Simulation summary

r2SCAN+rVV10//rev-vdW-DF2 gives the cyclic adsorbate cyclo[C(CH3)CH(O)CHCCH] on an Ir(100) slab (remark: the same calculation in rev-vdW-DF2 missed its lab check) an E_f [CH4(g)/H2O(g)/H2(g) reference] of 5.77 eV.